Relaxed structures from a DFT study of Pb on Mg's site in Mg3CdTe4 (P-43m)

They can include metastable forms and reference structures, such as a clean host or a free molecule. Learned potentials proposed many of the starting structures, and made any amorphous part.

A periodic cell (Cd6Mg17PbTe24, charge +2), relaxed in r2SCAN+rVV10:
48
Lattice="6.4584 -6.4584 6.4584 6.4584 -6.4584 -6.4584 6.4584 12.9167 0" pbc="T T T"
Te 8.14 -4.905 -4.899
Te 11.32 -1.648 -4.815
Te 8.087 1.664 -4.801
Te 11.294 4.79 -4.803
Mg 9.756 0.049 -3.313
Mg 9.63 6.403 -3.31
Mg 9.732 -6.511 -3.152
Pb 6.464 -3.231 -3.231
Mg 12.924 3.178 -3.229
Te 11.302 -4.826 -1.638
Te 8.147 -1.567 -1.571
Te 14.57 -1.646 -1.63
Te 11.285 1.608 -1.624
Te 4.822 1.656 -1.63
Te 8.094 4.839 -1.63
Te 14.559 4.787 -1.627
Te 11.239 8.019 -1.571
Cd 13.03 -6.395 -0.056
Mg 9.755 -3.288 0.049
Mg 16.149 -3.233 -0.002
Cd 12.943 -0.018 -0.015
Mg 16.108 3.137 -0.023
Mg 9.686 3.224 -0.033
Mg 3.28 3.316 -0.032
Cd 6.449 6.469 -0.017
Mg 9.624 9.74 0.045
Cd 6.402 0.07 0.057
Cd 12.975 6.372 0.056
Te 11.244 -8.015 1.565
Te 8.093 -4.831 1.625
Te 4.819 -1.632 1.629
Te 11.28 -1.615 1.619
Te 8.117 1.634 1.622
Te 14.524 1.641 1.65
Te 11.249 4.82 1.62
Te 8.103 8.07 1.623
Mg 6.46 -3.229 3.225
Mg 12.909 -3.187 3.228
Mg 9.702 0.009 3.223
Mg 6.501 3.227 3.229
Mg 12.868 3.222 3.224
Mg 9.676 6.447 3.231
Mg 9.639 -6.411 3.303
Te 4.826 -4.819 4.799
Te 8.101 -1.641 4.796
Te 11.267 1.632 4.829
Te 14.533 4.812 4.811
Cd 12.815 6.386 6.4

A periodic cell (Cd6Mg17PbTe24), relaxed in r2SCAN+rVV10:
48
Lattice="6.4584 -6.4584 6.4584 6.4584 -6.4584 -6.4584 6.4584 12.9167 0" pbc="T T T"
Te 8.243 -4.977 -5.005
Te 11.273 -1.623 -4.838
Te 8.109 1.627 -4.843
Te 11.267 4.823 -4.849
Mg 9.738 -6.484 -3.233
Pb 6.46 -3.224 -3.222
Mg 12.912 -3.176 -3.231
Mg 9.749 0.06 -3.235
Mg 6.486 3.196 -3.23
Mg 12.893 3.251 -3.239
Mg 9.636 6.394 -3.236
Te 11.277 -4.775 -1.669
Te 4.847 1.604 -1.669
Te 14.529 4.842 -1.677
Te 14.555 -1.624 -1.627
Te 11.307 1.677 -1.608
Te 8.078 4.774 -1.611
Te 8.281 -1.468 -1.468
Te 11.113 7.922 -1.476
Cd 12.936 -6.408 -0.07
Mg 3.286 3.236 -0.06
Mg 16.093 3.217 -0.063
Mg 16.145 -3.234 -0.018
Cd 12.919 0.001 0.001
Mg 9.689 3.224 0.03
Cd 6.468 6.453 -0.007
Mg 9.749 -3.232 0.063
Cd 6.456 0.044 0.053
Cd 12.923 6.396 0.05
Mg 9.637 9.678 0.057
Te 11.125 -7.939 1.449
Te 8.068 -4.803 1.623
Te 4.844 -1.662 1.629
Te 14.569 1.622 1.627
Te 11.331 -1.631 1.677
Te 8.089 1.668 1.684
Te 11.282 4.786 1.684
Te 8.058 8.079 1.675
Mg 9.636 -6.433 3.222
Mg 6.459 -3.231 3.235
Mg 9.689 -0.004 3.222
Mg 12.917 3.171 3.228
Mg 9.69 6.457 3.232
Te 4.825 -4.826 4.817
Te 8.103 -1.638 4.812
Te 11.278 1.613 4.83
Te 14.566 4.762 4.783
Cd 12.91 6.391 6.385

A periodic cell (Cd6Mg17PbTe24, charge +1, atomic moments summing to 0.6 μB), relaxed in r2SCAN+rVV10:
48
Lattice="6.4584 -6.4584 6.4584 6.4584 -6.4584 -6.4584 6.4584 12.9167 0" pbc="T T T"
Te 8.201 -4.954 -4.956
Te 11.3 -1.635 -4.823
Te 8.095 1.645 -4.819
Te 11.282 4.81 -4.82
Mg 9.745 0.045 -3.273
Mg 9.635 6.407 -3.269
Mg 9.736 -6.503 -3.187
Pb 6.463 -3.233 -3.234
Mg 12.911 3.21 -3.234
Te 11.29 -4.802 -1.654
Te 14.57 -1.637 -1.629
Te 4.834 1.638 -1.645
Te 11.295 1.635 -1.622
Te 8.084 4.811 -1.624
Te 14.548 4.807 -1.647
Te 8.204 -1.519 -1.517
Te 11.179 7.971 -1.517
Cd 12.982 -6.402 -0.061
Mg 9.747 -3.263 0.05
Mg 16.151 -3.234 -0.004
Cd 12.934 -0.012 -0.014
Mg 9.688 3.223 -0.012
Mg 16.107 3.175 -0.034
Mg 3.279 3.279 -0.038
Cd 6.458 6.462 -0.011
Mg 9.632 9.716 0.045
Cd 6.424 0.062 0.057
Cd 12.953 6.379 0.054
Te 11.179 -7.967 1.512
Te 8.081 -4.819 1.623
Te 4.832 -1.647 1.629
Te 11.3 -1.621 1.64
Te 14.543 1.63 1.638
Te 8.107 1.652 1.65
Te 11.262 4.802 1.648
Te 8.084 8.078 1.643
Mg 6.462 -3.23 3.23
Mg 12.921 -3.218 3.224
Mg 9.696 0.003 3.221
Mg 12.888 3.199 3.224
Mg 6.483 3.251 3.229
Mg 9.683 6.453 3.228
Mg 9.638 -6.416 3.271
Te 4.826 -4.822 4.807
Te 8.102 -1.637 4.805
Te 11.272 1.623 4.831
Te 14.545 4.79 4.794
Cd 12.859 6.39 6.394

A periodic cell (Cd12Mg35PbTe48, charge +2), relaxed in r2SCAN+rVV10:
96
Lattice="6.4584 12.9167 6.4584 6.4584 6.4584 -12.9167 -6.4584 12.9167 -6.4584" pbc="T T T"
Mg 3.294 19.315 -16.073
Te 1.631 17.72 -14.556
Te 4.825 27.463 -14.537
Mg 3.243 16.151 -12.9
Mg 3.299 22.527 -12.853
Cd 0.093 19.299 -12.83
Te 4.777 11.363 -11.375
Te 1.633 14.546 -11.296
Te 8.097 14.577 -11.27
Te -1.649 17.734 -11.281
Te 4.822 17.753 -11.284
Te 1.635 21.018 -11.254
Te 4.83 24.218 -11.289
Pb 6.461 9.703 -9.691
Mg 0.008 16.143 -9.678
Mg 6.461 16.185 -9.685
Mg 3.24 19.367 -9.664
Mg 6.459 22.594 -9.688
Mg 3.228 25.821 -9.667
Mg 6.459 29.03 -9.69
Mg 3.173 12.975 -9.619
Mg 0.002 22.608 -9.648
Te 1.629 11.272 -8.103
Te -1.635 14.532 -8.095
Te 4.826 14.576 -8.102
Te 1.63 17.737 -8.092
Te 8.099 17.753 -8.087
Te 4.823 21.019 -8.094
Te 1.636 24.2 -8.081
Te 8.091 24.218 -8.088
Te 4.817 27.471 -8.095
Te 4.79 8.02 -8.029
Te 8.144 11.358 -8.008
Mg 9.678 16.149 -6.472
Mg -3.164 16.207 -6.511
Cd 0.02 19.392 -6.462
Cd 6.441 19.373 -6.47
Mg 9.623 22.529 -6.521
Mg 3.224 22.597 -6.456
Cd 6.432 25.832 -6.457
Mg 3.221 29.044 -6.46
Mg 3.176 9.753 -6.4
Cd 0.021 12.93 -6.45
Cd 6.371 13.008 -6.37
Mg 3.228 16.169 -6.446
Te -4.786 14.473 -4.893
Te 1.639 8.075 -4.829
Te -1.635 11.286 -4.844
Te 4.83 11.274 -4.806
Te 1.653 14.55 -4.826
Te 8.114 14.559 -4.81
Te -1.616 17.734 -4.824
Te 4.833 17.745 -4.821
Te 11.287 17.722 -4.819
Te 1.638 21.01 -4.814
Te 8.08 21.015 -4.821
Te 4.82 24.193 -4.829
Mg 9.626 19.318 -3.304
Mg -3.161 19.43 -3.301
Mg 3.23 25.828 -3.25
Mg 3.24 6.466 -3.218
Mg 0.015 9.696 -3.235
Mg 3.23 12.926 -3.212
Mg 0.031 16.146 -3.232
Mg 6.451 16.153 -3.225
Mg 3.228 19.369 -3.233
Mg -0.006 22.598 -3.243
Mg 6.433 22.602 -3.233
Te -1.649 8.103 -1.653
Te 1.631 4.81 -1.647
Te 4.818 8.09 -1.626
Te 1.635 11.281 -1.638
Te -1.617 14.556 -1.644
Te 4.831 14.554 -1.639
Te 1.643 17.736 -1.639
Te 8.101 17.749 -1.621
Te 4.821 21.006 -1.642
Te 1.65 24.189 -1.641
Cd 0.096 6.555 -0.085
Mg 3.243 9.708 -0.005
Cd 0.02 12.915 0.011
Cd 6.453 12.917 -0.003
Mg 3.23 16.138 -0.01
Cd 0.031 19.373 -0.007
Cd 6.434 19.372 -0.003
Mg 3.234 22.584 -0.006
Te 4.828 11.283 1.637
Te 8.095 14.545 1.633
Te 1.637 14.56 1.635
Te 4.818 17.732 1.628
Te 1.645 21.01 1.637
Mg 3.218 12.907 3.207
Mg 6.458 16.142 3.194
Mg 3.232 19.362 3.209
Te 4.821 14.557 4.798
Cd 6.368 12.834 6.365

A periodic cell (Cd12Mg35PbTe48), relaxed in r2SCAN+rVV10:
96
Lattice="6.4584 12.9167 6.4584 6.4584 6.4584 -12.9167 -6.4584 12.9167 -6.4584" pbc="T T T"
Mg 0.004 16.159 -16.143
Te 4.817 21.014 -14.553
Te 1.638 17.756 -14.549
Cd 0 12.929 -12.921
Mg 3.228 16.154 -12.92
Cd 0.007 19.327 -12.861
Mg 3.288 22.604 -12.853
Te 4.651 11.452 -11.458
Te 1.613 14.588 -11.293
Te 4.824 17.736 -11.28
Te 1.639 21.006 -11.278
Te -1.649 17.713 -11.243
Te 4.862 24.221 -11.244
Mg 0.006 9.687 -9.692
Pb 6.454 9.687 -9.681
Mg -3.215 12.915 -9.698
Mg 3.181 12.966 -9.687
Mg 6.456 16.135 -9.689
Mg 0.01 16.154 -9.682
Mg 3.231 19.368 -9.685
Mg 6.46 22.592 -9.685
Mg 3.237 25.847 -9.675
Te 1.644 11.281 -8.099
Te -1.602 14.543 -8.124
Te 4.819 14.547 -8.091
Te 1.641 17.738 -8.09
Te 8.088 17.732 -8.093
Te 4.82 21.005 -8.097
Te 1.639 24.205 -8.095
Te 8.065 24.212 -8.124
Te 4.823 27.49 -8.088
Te 4.636 7.92 -7.918
Te 8.276 11.466 -7.913
Mg -3.216 9.688 -6.466
Cd 0.008 12.921 -6.466
Mg 3.226 16.142 -6.455
Mg -3.171 16.159 -6.512
Mg 9.691 16.152 -6.453
Cd 0.007 19.381 -6.467
Cd 6.45 19.368 -6.461
Mg 3.235 22.608 -6.463
Mg 9.634 22.593 -6.514
Mg 3.222 3.229 -6.446
Cd -0.009 6.46 -6.448
Mg 3.172 9.695 -6.403
Cd 6.45 12.976 -6.398
Te -4.653 14.393 -5
Te 1.604 8.082 -4.786
Te -1.596 11.261 -4.844
Te 4.822 11.285 -4.825
Te 1.632 14.553 -4.82
Te 8.102 14.596 -4.779
Te -1.632 17.75 -4.829
Te 4.815 17.738 -4.824
Te 11.284 17.751 -4.823
Te 1.648 21.004 -4.837
Te 8.094 21.004 -4.828
Te 4.834 24.199 -4.834
Mg 0.021 22.608 -3.26
Mg -0.002 3.228 -3.227
Mg -3.23 6.465 -3.232
Mg 3.228 6.46 -3.225
Mg 0.004 9.699 -3.224
Mg 6.463 9.693 -3.232
Mg -3.177 12.873 -3.232
Mg 3.223 12.916 -3.228
Mg 6.425 16.144 -3.212
Mg -0.005 16.151 -3.229
Mg 9.624 19.317 -3.231
Mg -3.164 19.437 -3.229
Mg 3.23 19.375 -3.228
Te -1.649 8.131 -1.664
Te 1.66 24.17 -1.676
Te 1.636 4.824 -1.635
Te 4.827 8.098 -1.644
Te 1.637 11.283 -1.632
Te 4.804 14.542 -1.628
Te 1.632 17.742 -1.634
Te 8.05 17.707 -1.613
Te 4.83 21.008 -1.641
Te -1.588 21.06 -1.625
Cd 0.016 6.516 -0.057
Cd -0.008 25.781 -0.063
Mg 3.233 9.688 -0.006
Cd -0.001 12.916 0
Cd 6.461 12.921 -0.002
Mg 3.223 16.147 0.004
Cd 0.015 19.389 0.006
Te 1.643 8.093 1.633
Te 4.827 11.279 1.624
Te 1.635 14.547 1.637
Te 8.093 14.546 1.643
Te 4.815 17.737 1.641
Te 1.647 21.029 1.64
Mg 3.226 12.903 3.221
Te 4.814 14.544 4.814

A periodic cell (Cd12Mg35PbTe48, charge +1, atomic moments summing to 0.6 μB), relaxed in r2SCAN+rVV10:
96
Lattice="6.4584 12.9167 6.4584 6.4584 6.4584 -12.9167 -6.4584 12.9167 -6.4584" pbc="T T T"
Te 1.632 17.735 -14.554
Mg 3.235 16.153 -12.91
Mg 3.289 22.564 -12.859
Cd 0.05 19.312 -12.844
Te 4.714 11.411 -11.417
Te 1.622 14.567 -11.295
Te -1.652 17.724 -11.263
Te 4.824 17.744 -11.281
Te 1.638 21.012 -11.265
Te 4.841 24.216 -11.27
Pb 6.458 9.691 -9.691
Mg 3.176 12.971 -9.651
Mg 0.007 16.149 -9.681
Mg 6.46 16.162 -9.686
Mg 3.237 19.368 -9.674
Mg 0.004 22.608 -9.669
Mg 6.457 22.593 -9.688
Mg 3.231 25.832 -9.673
Mg 6.459 29.05 -9.688
Te 1.634 11.275 -8.101
Te -1.62 14.534 -8.112
Te 4.821 14.566 -8.095
Te 1.634 17.739 -8.091
Te 8.095 17.743 -8.089
Te 4.823 21.011 -8.093
Te 1.637 24.202 -8.088
Te 8.076 24.213 -8.106
Te 4.818 27.478 -8.092
Te 4.714 7.969 -7.973
Te 8.203 11.407 -7.964
Cd 0.013 12.924 -6.457
Mg 9.684 16.149 -6.463
Mg -3.167 16.181 -6.511
Cd 0.011 19.386 -6.465
Cd 6.448 19.37 -6.464
Mg 3.228 22.602 -6.461
Mg 9.628 22.563 -6.514
Cd 6.444 25.838 -6.46
Mg 3.175 9.725 -6.402
Cd 6.408 12.991 -6.386
Mg 3.225 16.158 -6.449
Te -4.715 14.425 -4.951
Te 1.623 8.077 -4.807
Te -1.618 11.269 -4.845
Te 4.826 11.28 -4.812
Te 1.641 14.551 -4.823
Te 8.108 14.575 -4.797
Te -1.622 17.74 -4.825
Te 4.824 17.743 -4.822
Te 11.284 17.735 -4.82
Te 1.642 21.006 -4.827
Te 8.086 21.008 -4.822
Te 4.826 24.194 -4.832
Mg 9.624 19.316 -3.265
Mg -3.168 19.425 -3.266
Mg 0.005 22.6 -3.252
Mg 3.233 6.461 -3.218
Mg 0.009 9.696 -3.228
Mg -3.17 12.862 -3.194
Mg 3.224 12.919 -3.219
Mg 0.013 16.147 -3.229
Mg 6.437 16.147 -3.219
Mg 3.226 19.37 -3.231
Mg 6.446 22.601 -3.233
Mg 3.233 25.826 -3.246
Te -1.653 8.115 -1.659
Te 1.652 24.176 -1.659
Te 1.63 4.813 -1.64
Te 4.822 8.096 -1.633
Te 1.634 11.282 -1.632
Te 4.816 14.547 -1.633
Te -1.629 14.554 -1.64
Te 1.636 17.739 -1.636
Te 8.072 17.724 -1.615
Te -1.616 21.028 -1.625
Te 4.823 21.004 -1.643
Cd 0.055 6.537 -0.071
Mg 3.237 9.698 -0.003
Cd 0.01 12.916 0.007
Cd 6.455 12.918 -0.003
Mg 3.224 16.141 -0.003
Mg 9.678 16.133 0.006
Cd 0.018 19.379 -0.001
Cd 6.441 19.375 0.005
Mg 3.235 22.59 -0.008
Te 1.641 8.106 1.641
Te 4.827 11.282 1.632
Te 8.09 14.544 1.639
Te 1.636 14.553 1.638
Te 4.815 17.733 1.633
Te 1.642 21.017 1.637
Mg 3.222 12.905 3.216
Mg 6.453 16.141 3.212
Mg 3.227 19.37 3.216
Te 4.816 14.55 4.81
Cd 6.409 12.846 6.381

A periodic cell (Cd6Mg17PbTe24, charge +2), relaxed in HSE06:
48
Lattice="6.4584 -6.4584 6.4584 6.4584 -6.4584 -6.4584 6.4584 12.9167 0" pbc="T T T"
Te 8.119 -4.885 -4.876
Te 11.313 -1.645 -4.815
Te 8.086 1.656 -4.803
Te 11.297 4.797 -4.804
Mg 9.755 0.05 -3.31
Mg 9.63 6.404 -3.31
Mg 9.733 -6.513 -3.153
Pb 6.462 -3.235 -3.229
Mg 12.925 3.181 -3.229
Te 11.299 -4.829 -1.641
Te 8.123 -1.587 -1.589
Te 14.569 -1.64 -1.629
Te 11.287 1.609 -1.625
Te 4.821 1.651 -1.63
Te 8.095 4.841 -1.632
Te 14.558 4.796 -1.626
Te 11.26 8.039 -1.588
Cd 13.031 -6.391 -0.062
Mg 9.754 -3.291 0.048
Mg 16.149 -3.233 -0.002
Cd 12.938 -0.019 -0.017
Mg 16.106 3.137 -0.027
Mg 9.687 3.225 -0.032
Mg 3.279 3.315 -0.032
Cd 6.451 6.468 -0.018
Mg 9.623 9.742 0.046
Cd 6.398 0.078 0.063
Cd 12.98 6.367 0.063
Te 11.266 -8.037 1.586
Te 8.093 -4.834 1.625
Te 4.822 -1.63 1.626
Te 11.278 -1.618 1.619
Te 8.115 1.631 1.621
Te 14.527 1.639 1.644
Te 11.258 4.821 1.621
Te 8.1 8.072 1.619
Mg 6.459 -3.231 3.224
Mg 12.91 -3.189 3.227
Mg 9.703 0.009 3.224
Mg 6.501 3.228 3.228
Mg 12.872 3.221 3.224
Mg 9.677 6.447 3.226
Mg 9.64 -6.41 3.303
Te 4.829 -4.824 4.805
Te 8.095 -1.642 4.8
Te 11.272 1.631 4.832
Te 14.536 4.818 4.812
Cd 12.814 6.382 6.396

A periodic cell (Cd6Mg17PbTe24, charge +1, net moment 1 μB), relaxed in HSE06:
48
Lattice="6.4584 -6.4584 6.4584 6.4584 -6.4584 -6.4584 6.4584 12.9167 0" pbc="T T T"
Te 8.201 -4.954 -4.956
Te 11.3 -1.635 -4.823
Te 8.095 1.645 -4.819
Te 11.282 4.81 -4.82
Mg 9.745 0.045 -3.273
Mg 9.635 6.407 -3.269
Mg 9.736 -6.503 -3.187
Pb 6.463 -3.233 -3.234
Mg 12.911 3.21 -3.234
Te 11.29 -4.802 -1.654
Te 14.57 -1.637 -1.629
Te 4.834 1.638 -1.645
Te 11.295 1.635 -1.622
Te 8.084 4.811 -1.624
Te 14.548 4.807 -1.647
Te 8.204 -1.519 -1.517
Te 11.179 7.971 -1.517
Cd 12.982 -6.402 -0.061
Mg 9.747 -3.263 0.05
Mg 16.151 -3.234 -0.004
Cd 12.934 -0.012 -0.014
Mg 9.688 3.223 -0.012
Mg 16.107 3.175 -0.034
Mg 3.279 3.279 -0.038
Cd 6.458 6.462 -0.011
Mg 9.632 9.716 0.045
Cd 6.424 0.062 0.057
Cd 12.953 6.379 0.054
Te 11.179 -7.967 1.512
Te 8.081 -4.819 1.623
Te 4.832 -1.647 1.629
Te 11.3 -1.621 1.64
Te 14.543 1.63 1.638
Te 8.107 1.652 1.65
Te 11.262 4.802 1.648
Te 8.084 8.078 1.643
Mg 6.462 -3.23 3.23
Mg 12.921 -3.218 3.224
Mg 9.696 0.003 3.221
Mg 12.888 3.199 3.224
Mg 6.483 3.251 3.229
Mg 9.683 6.453 3.228
Mg 9.638 -6.416 3.271
Te 4.826 -4.822 4.807
Te 8.102 -1.637 4.805
Te 11.272 1.623 4.831
Te 14.545 4.79 4.794
Cd 12.859 6.39 6.394

A periodic cell (Cd6Mg17PbTe24), relaxed in HSE06:
48
Lattice="6.4584 -6.4584 6.4584 6.4584 -6.4584 -6.4584 6.4584 12.9167 0" pbc="T T T"
Te 8.243 -4.977 -5.005
Te 11.273 -1.623 -4.838
Te 8.109 1.627 -4.843
Te 11.267 4.823 -4.849
Mg 9.738 -6.484 -3.233
Pb 6.46 -3.224 -3.222
Mg 12.912 -3.176 -3.231
Mg 9.749 0.06 -3.235
Mg 6.486 3.196 -3.23
Mg 12.893 3.251 -3.239
Mg 9.636 6.394 -3.236
Te 11.277 -4.775 -1.669
Te 4.847 1.604 -1.669
Te 14.529 4.842 -1.677
Te 14.555 -1.624 -1.627
Te 11.307 1.677 -1.608
Te 8.078 4.774 -1.611
Te 8.281 -1.468 -1.468
Te 11.113 7.922 -1.476
Cd 12.936 -6.408 -0.07
Mg 3.286 3.236 -0.06
Mg 16.093 3.217 -0.063
Mg 16.145 -3.234 -0.018
Cd 12.919 0.001 0.001
Mg 9.689 3.224 0.03
Cd 6.468 6.453 -0.007
Mg 9.749 -3.232 0.063
Cd 6.456 0.044 0.053
Cd 12.923 6.396 0.05
Mg 9.637 9.678 0.057
Te 11.125 -7.939 1.449
Te 8.068 -4.803 1.623
Te 4.844 -1.662 1.629
Te 14.569 1.622 1.627
Te 11.331 -1.631 1.677
Te 8.089 1.668 1.684
Te 11.282 4.786 1.684
Te 8.058 8.079 1.675
Mg 9.636 -6.433 3.222
Mg 6.459 -3.231 3.235
Mg 9.689 -0.004 3.222
Mg 12.917 3.171 3.228
Mg 9.69 6.457 3.232
Te 4.825 -4.826 4.817
Te 8.103 -1.638 4.812
Te 11.278 1.613 4.83
Te 14.566 4.762 4.783
Cd 12.91 6.391 6.385

A periodic cell (Cd6Mg17PbTe24, charge +2), relaxed in DD-RSH-CAM with forces of up to 0.14 eV/Å left:
48
Lattice="6.4584 -6.4584 6.4584 6.4584 -6.4584 -6.4584 6.4584 12.9167 0" pbc="T T T"
Te 8.116 -4.873 -4.864
Te 11.306 -1.65 -4.811
Te 8.089 1.659 -4.8
Te 11.293 4.794 -4.8
Mg 9.754 0.05 -3.31
Mg 9.63 6.404 -3.31
Mg 9.733 -6.512 -3.154
Pb 6.463 -3.235 -3.228
Mg 12.925 3.182 -3.229
Te 11.294 -4.824 -1.644
Te 8.12 -1.599 -1.601
Te 14.572 -1.645 -1.633
Te 11.282 1.614 -1.63
Te 4.817 1.655 -1.633
Te 8.099 4.836 -1.635
Te 14.564 4.793 -1.631
Te 11.262 8.052 -1.601
Cd 13.031 -6.391 -0.062
Mg 9.753 -3.291 0.048
Mg 16.149 -3.232 -0.001
Cd 12.936 -0.019 -0.017
Mg 16.107 3.138 -0.028
Mg 9.687 3.225 -0.03
Mg 3.278 3.314 -0.033
Cd 6.451 6.467 -0.018
Mg 9.624 9.743 0.045
Cd 6.399 0.078 0.063
Cd 12.98 6.367 0.063
Te 11.269 -8.049 1.598
Te 8.097 -4.83 1.629
Te 4.818 -1.634 1.629
Te 11.273 -1.623 1.622
Te 8.118 1.635 1.625
Te 14.533 1.644 1.649
Te 11.255 4.818 1.625
Te 8.105 8.077 1.623
Mg 6.459 -3.231 3.225
Mg 12.91 -3.19 3.227
Mg 9.702 0.009 3.223
Mg 6.501 3.229 3.227
Mg 12.872 3.221 3.225
Mg 9.676 6.446 3.226
Mg 9.642 -6.41 3.303
Te 4.824 -4.82 4.801
Te 8.1 -1.646 4.797
Te 11.268 1.635 4.828
Te 14.543 4.814 4.808
Cd 12.814 6.382 6.396

A periodic cell (Cd6Mg17PbTe24, charge +1, net moment 1 μB), relaxed in DD-RSH-CAM:
48
Lattice="6.4584 -6.4584 6.4584 6.4584 -6.4584 -6.4584 6.4584 12.9167 0" pbc="T T T"
Te 8.205 -4.949 -4.949
Te 11.294 -1.638 -4.818
Te 8.101 1.649 -4.814
Te 11.279 4.805 -4.814
Mg 9.745 0.045 -3.271
Mg 9.635 6.408 -3.27
Mg 9.736 -6.504 -3.188
Pb 6.461 -3.234 -3.234
Mg 12.913 3.212 -3.233
Te 11.285 -4.799 -1.66
Te 4.828 1.641 -1.651
Te 14.553 4.806 -1.651
Te 14.575 -1.64 -1.635
Te 11.292 1.641 -1.627
Te 8.089 4.807 -1.63
Te 8.207 -1.526 -1.521
Te 11.174 7.973 -1.52
Cd 12.982 -6.402 -0.062
Mg 16.151 -3.233 -0.003
Cd 12.934 -0.012 -0.015
Mg 9.688 3.224 -0.011
Mg 16.107 3.175 -0.034
Mg 3.279 3.278 -0.037
Cd 6.459 6.462 -0.012
Mg 9.632 9.716 0.045
Mg 9.747 -3.264 0.05
Cd 6.425 0.062 0.056
Cd 12.953 6.378 0.055
Te 11.177 -7.972 1.515
Te 8.084 -4.814 1.63
Te 4.83 -1.651 1.632
Te 11.294 -1.624 1.644
Te 14.546 1.635 1.641
Te 8.087 8.083 1.646
Te 8.113 1.655 1.654
Te 11.258 4.797 1.654
Mg 6.46 -3.231 3.231
Mg 12.921 -3.218 3.224
Mg 9.696 0.004 3.224
Mg 12.89 3.199 3.224
Mg 6.483 3.251 3.229
Mg 9.683 6.455 3.226
Mg 9.638 -6.416 3.27
Te 4.821 -4.821 4.804
Te 8.105 -1.644 4.801
Te 11.269 1.629 4.826
Te 14.55 4.788 4.79
Cd 12.86 6.389 6.395

A periodic cell (Cd6Mg17PbTe24), relaxed in DD-RSH-CAM:
48
Lattice="6.4584 -6.4584 6.4584 6.4584 -6.4584 -6.4584 6.4584 12.9167 0" pbc="T T T"
Te 8.264 -4.99 -5.017
Te 11.269 -1.624 -4.834
Te 8.113 1.628 -4.841
Te 11.265 4.82 -4.845
Mg 9.743 -6.488 -3.235
Pb 6.46 -3.224 -3.222
Mg 12.913 -3.178 -3.232
Mg 9.754 0.065 -3.233
Mg 6.487 3.196 -3.233
Mg 12.891 3.252 -3.238
Mg 9.629 6.388 -3.237
Te 8.072 -8.074 -1.683
Te 11.273 -4.774 -1.673
Te 4.85 1.605 -1.676
Te 14.556 -1.625 -1.63
Te 11.308 1.681 -1.609
Te 8.077 4.769 -1.613
Te 8.299 -1.452 -1.454
Te 11.09 7.903 -1.458
Cd 12.938 -6.402 -0.075
Mg 3.292 3.235 -0.066
Mg 16.086 3.216 -0.068
Mg 16.145 -3.234 -0.019
Cd 12.916 -0.001 -0.001
Mg 9.689 3.224 0.031
Cd 6.468 6.45 -0.006
Mg 9.753 -3.231 0.066
Cd 6.456 0.05 0.056
Cd 12.927 6.393 0.055
Mg 9.631 9.678 0.062
Te 11.107 -7.926 1.434
Te 8.071 -4.798 1.628
Te 4.846 -1.666 1.629
Te 14.568 1.621 1.626
Te 11.328 -1.631 1.682
Te 8.096 1.669 1.687
Te 11.28 4.783 1.688
Te 8.054 8.081 1.678
Mg 9.635 -6.429 3.222
Mg 6.458 -3.232 3.237
Mg 9.691 -0.004 3.227
Mg 12.92 3.172 3.228
Mg 9.688 6.457 3.23
Te 8.103 -1.641 4.809
Te 11.28 1.617 4.829
Te 14.57 4.765 4.782
Te 11.279 8.089 4.814
Cd 12.907 6.389 6.384
